Simulation summary

Crystal, Case, Theory, Remark, Total spin-up minus spin-down population of the H atoms [electrons], Total spin-up minus spin-down population of the La atoms [electrons], Total spin-up minus spin-down population of the O atoms [electrons], Total spin-up minus spin-down population of the Si atoms [electrons]
A-type La2O3, "H_i-Si_La, charge +1, spin 1/2, about C1 symmetry", HSE06, this charge is never the stable one; probably depends on the cell's size, 0.00, 0.55, 0.44, 0.00